1. ScWN3 [R3c], point defect Nb_W: DD-RSH-CAM (3+/-) charge transition level above the VBM 1.01 eV, (3+/-) charge transition level below the CBM 1.37 eV
2. 3R-InSe, point defect Sb_Se, site 3a at 0 0 0.28: r2SCAN+rVV10 with HSE06 band edges (0/-) charge transition level above the VBM 0.15 eV, (0/-) charge transition level below the CBM 1.00 eV
3. alpha-quartz SiO2 [P3221], Ga_Si–Ga_Si: HSE (remark: the host may rearrange around Ga_Si–Ga_Si(+1)) (+/0) charge transition level above the VBM 0.28 eV, (+/0) charge transition level below the CBM 7.51 eV
4. Ag2SeO3 [P21/c], point defect N_O, site 4e at 0.31 0.22 0.81: HSE (+/0) charge transition level above the VBM 0.48 eV, (+/0) charge transition level below the CBM 2.86 eV, (0/-) charge transition level above the VBM 1.27 eV, (0/-) charge transition level below the CBM 2.08 eV
5. Cu2CdSiSeS3 [Cm], Cr on Cu's site: r2SCAN with HSE06 band edges (remark: further charges may be stable) (+/0) charge transition level above the VBM 1.03 eV, (+/0) charge transition level below the CBM 1.06 eV
6. Sr2TbAlSe5 [Cmc21], point defect Zr_Tb: r2SCAN+rVV10 with HSE06 band edges (remark: further charges may be stable; 4f levels left out) (+/0) charge transition level above the VBM 1.76 eV, (+/0) charge transition level below the CBM 0.70 eV
7. Ag10Si3S11 [P-1], point defect H_i: HSE (+/-) charge transition level above the VBM 1.28 eV, (+/-) charge transition level below the CBM 0.73 eV
8. m-HfO2, point defect Ag_i: r2SCAN with HSE06 band edges (remark: further charges may be stable) (3+/2+) charge transition level above the VBM 1.19 eV, (3+/2+) charge transition level below the CBM 4.50 eV, (2+/+) charge transition level above the VBM 1.59 eV, (2+/+) charge transition level below the CBM 4.10 eV, (+/-) charge transition level above the VBM 4.63 eV, (+/-) charge transition level below the CBM 1.05 eV
9. alpha-PbO2-type SnO2 [Pbcn], C on O's site: HSE (remark: further charges may be stable) (4+/2+) charge transition level above the VBM 2.08 eV, (4+/2+) charge transition level below the CBM 1.05 eV, (2+/+) charge transition level above the VBM 2.24 eV, (2+/+) charge transition level below the CBM 0.89 eV, (+/0) charge transition level above the VBM 2.70 eV, (+/0) charge transition level below the CBM 0.43 eV
10. Cu2MgSiSeS3 [Cm], point defect V_S, site 2a at 0.89 0 0.73: r2SCAN with HSE06 band edges (remark: further charges may be stable) (2+/0) charge transition level above the VBM 0.58 eV, (2+/0) charge transition level below the CBM 2.11 eV, (0/2-) charge transition level above the VBM 2.23 eV, (0/2-) charge transition level below the CBM 0.45 eV
11. RhPSe [P213], point defect Br_Se: HSE (remark: further charges may be stable) (+/0) charge transition level above the VBM 1.83 eV, (+/0) charge transition level below the CBM 0.02 eV
12. GaVO4 [Cmcm], point defect F_O, site 8f at 0 0.24 0.03: r2SCAN with HSE06 band edges (remark: further charges may be stable) (+/0) charge transition level above the VBM 3.01 eV, (+/0) charge transition level below the CBM 1.75 eV
13. smirnite (Bi2O2(TeO3)), point defect O_i: r2SCAN+rVV10 with HSE06 band edges (remark: further charges may be stable) (0/2-) charge transition level above the VBM 1.88 eV, (0/2-) charge transition level below the CBM 1.26 eV
14. c-BN, Mg_B–O_N: HSE (remark: at or just beyond a band edge in HSE06) (0/2-) charge transition level above the VBM 5.92 eV, (0/2-) charge transition level below the CBM -0.13 eV
15. BeCN2 [I-4m2], point defect Li_Be: r2SCAN with HSE06 band edges (remark: further charges may be stable) (0/-) charge transition level above the VBM 0.99 eV, (0/-) charge transition level below the CBM 4.01 eV
16. Y(SeO3)F [P21/m], point defect Zr_Y: r2SCAN with HSE06 band edges (+/0) charge transition level above the VBM 3.56 eV, (+/0) charge transition level below the CBM 1.94 eV, (0/-) charge transition level above the VBM 3.64 eV, (0/-) charge transition level below the CBM 1.86 eV